| Compound | Symmetry | Theory | Conduction band edge spin splitting (HSE06+G0W0 with SOC) [eV] | Eg (HSE06+G0W0+SOC) [eV] | Energy of the lowest unoccupied d state above the CBM (G0W0 on HSE06, with SOC) [eV] |
|---|---|---|---|---|---|
| AsCuF₇ | Imma | spin-polarised G0W0 from HSE06 (with r²SCAN+U's spin-orbit coupling added) | 0.00 | 8.21 | 0.00 |
| Fe₉O₁₀ | P1̄ | spin-polarised G0W0 from HSE06 (with PBEsol+U's spin-orbit coupling added) | 0.91 | 1.61 | 0.00 |
| Ruddlesden–Popper O₇Sr₃V₂ | - | spin-polarised G0W0 from HSE06 (with PBEsol+U's spin-orbit coupling added) | 0.00 | 2.26 | 0.00 |
| O₇Si₂V₂ | P1̄ | spin-polarised G0W0 from HSE06 (with PBEsol+U's spin-orbit coupling added) | 0.00 | 4.22 | 0.00 |
| Mn2V3O8 | C2/m | spin-polarised G0W0 from HSE06 (with PBEsol+U's spin-orbit coupling added) | 0.00 | 2.58 | 0.00 |
| O₃ScTi | R3̄ | spin-polarised G0W0 from HSE06 (with PBEsol+U's spin-orbit coupling added) | 0.00 | 2.77 | 0.00 |
| Ni₄O₈Sr | R3̄m | spin-polarised G0W0 from HSE06 (with r²SCAN+U's spin-orbit coupling added) | 0.00 | 2.17 | 0.00 |
| MgO₃V | Pnma | spin-polarised G0W0 from HSE06 (with r²SCAN+U's spin-orbit coupling added) | 0.00 | 1.95 | 0.00 |
| FeLi₃O₃ | Pnma | spin-polarised G0W0 from HSE06 (with PBEsol+U's spin-orbit coupling added) | 0.00 | 5.65 | 0.00 |
| MoO₆V₃ | R3 | spin-polarised G0W0 from HSE06 (with PBEsol+U's spin-orbit coupling added) | 0.00 | 2.04 | 0.00 |
| post-perovskite Fe₂O₃ | - | spin-polarised G0W0 from HSE06 (with PBEsol+U's spin-orbit coupling added) | 0.24 | 2.63 | 0.00 |
| AsNiO₃ | P1 | spin-polarised G0W0 from HSE06 (with r²SCAN+U's spin-orbit coupling added) | 0.00 | 5.42 | 0.00 |